PBEsol on HSE06 geometries run on wurtzite GaN [P63mc], Li on Ga's site next to Mn on Ga's site, charge +1, spin 1/2, about Cs symmetry (remark: the ground state is unsure; may not be the lowest state of this charge; may be spin-contaminated) finished: net spin on all the Ga atoms = 0.12 electrons, net spin on all the Li atoms = -0.01 electrons, net spin on all the Mn atoms = 1.74 electrons, net spin on all the N atoms = -0.84 electrons
r2SCAN run on oxygen vacancy near the a-HfO₂/a-Al₂O₃ interface, z = 4.1 Å into a-Al₂O₃ (z = 0 at interface 1), bonding neighbors: 3 Al (remark: one site in one model; shallow levels aren't counted; a nearby site is lower; a lower state of another sort isn't counted; a lower structure may be missing) finished: stable charge with the Fermi level at the VBM of amorphous HfO2 = 2 e, stable charge with the Fermi level at the CBM of amorphous HfO2 = 0.00 e
r2SCAN run on a-InGaZnO (In:Ga:Zn = 5:1:6), O atom (bonded to 4 In; 3.80 Å from the defect) at an O vacancy with one H 2.0 Å away (charge -1; as H on metal; the missing O was bonded to 1 In, 1 Ga and 1 Zn; the metals nearest to the vacant site are Zn at 1.6 Å, Ga at 1.7 Å, In at 2.3 Å, Zn at 3.4 Å and In at 3.4 Å) (remark: not checked against measurements; a learned potential made the glass; it may ionize in a larger cell; metals trap two of the electrons, and in HSE06 such forms are almost never as stable as charge +1; without the cell's charged background, about 0.2 eV higher per unit of positive charge; with the core hole its sign may differ) finished: initial-state O 1s binding-energy shift (relative to its element's mean in the defect-free film) = 0.31 eV, initial-state O 1s binding-energy shift (relative to the same atom without the defect) = 0.04 eV
ωB97M-V/C-PCM//B3LYP-D4 run on the aqueous cleavage of the Hf-O bond of Hf(OH)3-OHf(OH)3 (a cluster model of HfO2) by acid hydrolysis with H3O⁺, 6 further explicit waters, etchant at 1 mol/L, hydrolysis (remark: this method missed its lab check; the metal has fewer neighbors than in many solids, so may react far more easily than its film; the metal may hold too few waters; ωB97M-V's barriers on metals are below measured ones; forms with a further bridge, which can be much lower, were left out) finished: Gibbs energy barrier at 25 °C (largest rise from the reactants or any minimum reached first) = 80.7 kJ/mol, log10 of the Eyring rate per bond in s⁻¹ (25 °C, 1 mol/L of etchant) = -1.4
HSE06-D3(BJ)//r²SCAN+rVV10 run on α-cristobalite SiO₂(101) with a surface chlorine density of 4.9 nm⁻², etch step (*O)SiCl3 + HCl(g) + H2O(g) → *OH + H2O(g) + SiCl4(g) (HCl breaking the last Si-O back bond, with H2O as the proton's relay; once the site has reacted with 2 HCl), computational cell spanning 1.63 nm² in the surface plane finished: calculated gap of the thin slab with its surface states (before the step) = 7.47 eV, highest occupied level of the slab (before the step, relative to vacuum) = -8.94 eV, lowest unoccupied level of the slab (before the step, relative to vacuum) = -1.47 eV, calculated gap of the thin slab with its surface states (after the step, with any gaseous product gone) = 7.73 eV, highest occupied level of the slab (after the step, with any gaseous product gone, relative to vacuum) = -9.24 eV, lowest unoccupied level of the slab (after the step, with any gaseous product gone, relative to vacuum) = -1.51 eV
rev-vdW-DF2 run on pyridine adsorbed on bare tetragonal W2N(001), of the β-Mo2N type, coverage 0.68 per nm², intact (remark: the surface is metastable, as it has a lower form) finished: shortest bond from adsorbate N to surface W = 2.09 Å
harmonic transition-state theory on optB88-vdW//rev-vdW-DF2 run on formation of SiH₂Cl* and Cl* from SiH₂Cl₂* on the Co/Si-terminated CoSi(100) slab with CH₂CHCH₂ preadsorbed at a surface density of 3.4 nm⁻², 1.17 nm² of surface per periodic cell (remark: the same calculation in rev-vdW-DF2 missed its lab check on clean surfaces' barriers; the layer rearranges into a higher form than its reference, and a lower one may exist; an adsorbed state may be short-lived; it may split as it lands; the saddle has no imaginary mode on a rigid slab) finished: log10 of the forward rate constant in s⁻¹ (200 °C) = 8.1, log10 of the forward rate constant in s⁻¹ (300 °C) = 8.9, log10 of the forward rate constant in s⁻¹ (400 °C) = 9.4
one-shot HSE06 on r²SCAN+rVV10 orbitals and geometries run on a free-standing (111) film of 6 cation layers cut from monoclinic (P21/c) ZrO2, bare, doped with 2 Gd for Zr and 1 O vacancy per 49 Å² cell, dopants in the outermost cation layer (remark: not checked against measurements) finished: solution energy (taking up bixbyite Gd2O3 and giving off monoclinic ZrO2) = -0.297 eV per Gd
r²SCAN+rVV10 run on hydrogen-terminated 4H-SiC(0001̄) with one C-H bond per top-layer C atom, etch step (*Si)3CH + HCl(g) → (*Si)3CCl + H2(g) (HCl replacing H), computational cell spanning 0.98 nm² in the surface plane (remark: on the hexagonally stacked one of this polytype's two terraces) finished: zero-point correction to the activation barrier (from the adsorbed state) = -0.15 eV, zero-point correction to the transition-state energy (relative to the separated reactants) = -0.13 eV, zero-point correction to the adsorption energy before reaction = 0.02 eV, zero-point correction to the reaction energy (from the separated reactants to the separated products) = -0.16 eV
DD-RSH-CAM run on tungstic oxide (WO₃) [P2₁/c], Pt replacing W (remark: spin-orbit coupling matters here, and is left out; a charge may not be stable; less sure for a partly filled d or f shell) finished: transition level above valence band (+1/0) = 1.66 eV, transition level below conduction band (+1/0) = 2.20 eV
r²SCAN on HSE06 geometries run on sapphire (aluminium oxide), complex of C replacing Al and Ga replacing Al, charge +3, spin 1, about C1 symmetry, nucleus: O with 3 Al at 1.88 to 2.02 Å, with the most spin (remark: in a test radical the isotropic part was over 25% off the all-electron value) finished: isotropic ¹⁷O hyperfine coupling a = -45.0 MHz, axial ¹⁷O hyperfine coupling b (A∥ = a + 2b) = -52.9 MHz
HSE06 run on gallium aluminum nitride GaAl₇N₈ [Cm], Gd replacing Ga, alloy with ordered site occupancies finished: distance from the Gd atom to its nearest neighbour, N (charge +1) = 2.16 Å, displacement of the Gd atom from the lattice site (charge +1) = 0.16 Å, distance from the Gd atom to its nearest neighbour, N (charge 0) = 2.17 Å, displacement of the Gd atom from the lattice site (charge 0) = 0.05 Å
RPBE//r²SCAN+rVV10 run on fluorinated m-HfO₂(1̄11) with 18.3 F/nm², ligand transfer F* + SiH4 → H* + SiH3F, which hands H to a top Hf atom (originally bonded to 5 F and 3 O), simulation cell with a 1.31 nm² cross-section parallel to the surface (remark: not checked against measurements; the starting site has a lower form; the surface is metastable, as it has a lower form) finished: adsorption energy before reaction (negative if bound) = 0.35 eV, reaction energy (from the separated reactants to the adsorbed products, before desorption) = 1.41 eV, reaction energy (from the separated reactants to the separated products, in the surface's lowest form found) = 0.26 eV
G₀W₀@r²SCAN + r²SCAN relaxation energies run on indium aluminum arsenide InAl₃As₄ [P4̄3m], Pt replacing In, alloy with ordered site occupancies (remark: spin-orbit coupling matters here, and is left out; less sure for a partly filled d or f shell; a charge may not be stable; a doubtful quasiparticle; not converged with the cell's size; not checked against measurements) finished: transition level above valence band (+2/+1) = 0.17 eV
r2SCAN run on rhenium (Re) [P6₃/mmc], Fe_Re at the (0001) I2 stacking fault finished: magnetic moment of Fe (on the site nearest the fault plane) = 2.32 μB, magnetic moment of Fe (far from the fault) = 2.29 μB
r²SCAN+rVV10//rev-vdW-DF2 run on Ir(cyclo[CCHCHCHCH])(CO)₂/Ir(100) (remark: the same calculation in rev-vdW-DF2 missed its lab check; an adsorbate's ring lies on the surface, and has nearly left its metal) finished: formation energy (against Ir(s), CH4(g), H2O(g) and H2(g)) = 6.41 eV
r²SCAN+rVV10 run on bare TiO₂ rutile (110) surface, surface Ti atom (bonded to 5 O, and to Cl of the adsorbate; 0.9 Å below the adsorbate-free surface's top heavy atom) beside reacted MoO2Cl2 (split into ClMoO2 (on O and Ti) and Cl (on Ti)), adsorbate coverage of 0.87 per nm² (remark: other products may be lower) finished: shortest bond length Ti-O = 1.94 Å, longest bond length Ti-O = 2.29 Å, bond length Ti-Cl (to the adsorbate) = 2.22 Å
transition-state theory with Eckart tunneling on CCSD(T)//ωB97X-D3(BJ) run on the gas-phase protolysis GaF3 + CH3C(O)OH → Ga(CH3C(O)O)F2 + HF (remark: the same calculation in ωB97M-V missed its lab check on rates; in ωB97M-V at 300 °C it's limited by collisions, so only an upper bound; overstated, as the saddle lies below the reactants; its basis overbinds saddles with such heavy atoms, so the barrier is probably too low) finished: log10 of the rate constant in cm³ molecule⁻¹ s⁻¹ (100 °C, high-pressure limit) = -9.5, log10 of the rate constant in cm³ molecule⁻¹ s⁻¹ (200 °C, high-pressure limit) = -9.4, log10 of the rate constant in cm³ molecule⁻¹ s⁻¹ (300 °C, high-pressure limit) = -9.4, log10 of the rate constant in cm³ molecule⁻¹ s⁻¹ (400 °C, high-pressure limit) = -9.4
PBEsol on HSE06 geometries run on monoclinic zirconium oxide [P2₁/c], complex of Ta replacing Zr and Y replacing Zr, charge +1, spin 1/2, about C1 symmetry, nucleus: Ta with 7 O at 1.91 to 2.23 Å, part of the defect, 3.71 Å from the atom with the most spin (remark: transition-metal guests' couplings missed their lab check; the isotropic part lacks core polarization) finished: axial ¹⁸¹Ta hyperfine coupling b (A∥ = a + 2b) = 0.12 MHz
r2SCAN run on titanium monosilicide (TiSi) [Pnma], sulfur trapped by the silicon vacancy, S coordination: 7 Ti + 2 Si finished: vibrational energy ħω of S in the fixed host (lowest of three modes) = 29 meV, vibrational energy ħω of S in the fixed host (middle of three modes) = 34 meV, vibrational energy ħω of S in the fixed host (highest of three modes) = 34 meV
r²SCAN-D4//ωB97X-D3(BJ) run on formation of RuCl₃ and CH₃Cl from RuCl₄ and CH₃ via gas-phase abstraction (remark: the same calculation in ωB97M-V missed its lab check on transition metals' reaction enthalpies; a ground state's spin is unsure) finished: reaction enthalpy at 298 K = -83.6 kJ/mol
a mean-field microkinetic model on RPBE//rev-vdW-DF2 (worse than guessing on published processes) run on thermal ALD of Cu on Cu(111) from [CuCl]3, then SiH4, doses: 10 Pa for 2 s then 100 Pa for 10 s, with 5 s purges (remark: this model missed its lab check; growth may be false or begin too cold, as the functionals may put it too far downhill; some by-products' volatility is assumed; the window has gaps) finished: lowest temperature of the ALD window (scanned from 50 to 400 °C) = 75 °C
HSE06 run on interstitial hydrogen near the interfaces of SiO₂ with the two polar faces of GaN, 1.8 Å from interface 1 into the amorphous SiO₂ layer, Ga-polar GaN(0001) in contact with a-SiO₂, +1 charge state bonded to 1 O, -1 charge state bonded to 1 Si (remark: one site in one model; includes a wider rearrangement of the stack; the H stays a proton, with its electrons on the stack's own atoms; its depth differs with its charge; this method missed its lab check) finished: effective correlation energy U (charge 0) = -1.74 eV
HISS run on oxygen-vacancy–nitrogen complex near the interface of an amorphous Al₂O₃ film on amorphous In₃GaZn₂O₈, in the amorphous Al₂O₃, 0.4 Å away from interface 2 (remark: one site in one model; shallow levels aren't counted; includes a wider rearrangement of the stack; a more oxidized form may be more stable) finished: stable charge with the Fermi level at the VBM of amorphous In3GaZn2O8 = 5 e
r2SCAN run on a-InGaZnO (In:Ga:Zn = 1:1:2), H that isn't a hydroxyl's at an O vacancy holding one H (charge 0; with one electron trapped on metals) (remark: not checked against measurements; a learned potential made the glass; such forms are almost never the stable ones; some sites may ionize in a larger cell; some sites have a separate and much higher structure than the next lower charge's) finished: isotropic ¹H hyperfine coupling (mean over the 4 sites where it's bonded to 2 Zn) = 25 MHz
RPBE on r²SCAN geometries run on niobium(III) nitride (NbN) [P6̄m2], vacancy-mediated migration of Pd, N-substitutional, in a pair with V_N, rich limits at Δμ_i = 0 or zero vacancy formation energy, whichever is reached first, without other compounds (remark: the same calculation in r2SCAN missed its lab check; an upper bound; diffusion in real samples may be far faster) finished: activation energy of diffusion with equilibrium vacancies (Nb-rich) = 4.09 eV, activation energy of diffusion with equilibrium vacancies (N-rich) = 6.00 eV
RPBE at r²SCAN's lattice run on hafnium zirconate (HfZrO₄) [Pc], complex of C replacing O and Ti replacing Hf, polar o-phase, alternating Hf/Zr (001) layers, q = +2, 3-coordinate O site, defect point group C1 finished: mean distance from C to 2 O neighbours (for the defect's C) = 1.475 Å
optB88-vdW//rev-vdW-DF2 run on MoO₂Br₂ adsorbed on Mo(321) already carrying 12.6 NH adsorbates per square nanometre, 1.11 nm² of surface per periodic cell (remark: the same calculation in rev-vdW-DF2 missed its lab check on clean surfaces; it may split as it lands; a ligand has nearly left the adsorbed molecule) finished: adsorption energy (negative if bound) = -3.68 eV
r²SCAN with semicore states run on a-In-Zn-O (cation ratio In:Zn = 1:5), O atom (bonded to 2 In and 2 Zn at 1.96 to 2.35 Å), pristine, quenched model 6 (remark: such values missed their lab check; a learned potential made the glass) finished: quadrupole coupling C_Q of ¹⁷O = -2.44 MHz
r²SCAN-D4//ωB97X-D3(BJ) run on addition RuOF₄(g) + N₂H₄(g) → Ru(NH₂NH)(OH)F₄(g) (remark: not checked against measurements; spin-contaminated) finished: reaction enthalpy at 298 K = -217.8 kJ/mol
HSE06 on r²SCAN geometries run on AlN [P63mc], S on N's site at the threading screw (c-type) dislocation, Burgers vector [0001], line along [0001], lowest core structure found, one defect per 10.0 Å of line (remark: not checked against measurements) finished: most stable charge state (at the core, Fermi level at mid-gap) = 1 e, most stable charge state (in the bulk, Fermi level at mid-gap) = 1 e, transition level above the bulk valence band (+1/0, at the core) = 3.77 eV
r²SCAN ΔSCF run on a-In-Ga-O (cation ratio In:Ga = 3:1), In atom (neighbours O at 2.07, 2.15, 2.19, 2.29 and 2.32 Å; H at 1.86 Å; nearest metal In at 3.13 Å; 1.86 Å from the defect) at an O vacancy with one H 3.2 Å away (charge -1; as H on metal; the missing O was bonded to 4 In; the metals nearest to the vacant site are In at 1.8 Å, In at 1.8 Å, In at 2.4 Å, In at 3.8 Å and In at 3.8 Å) (remark: not checked against measurements; a learned potential made the glass; metals trap two of the electrons, and in HSE06 such forms are almost never as stable as charge +1; without the cell's charged background, about 0.2 eV higher per unit of positive charge) finished: core-level In 3d binding-energy shift (relative to its element's mean in the defect-free film) = -0.42 eV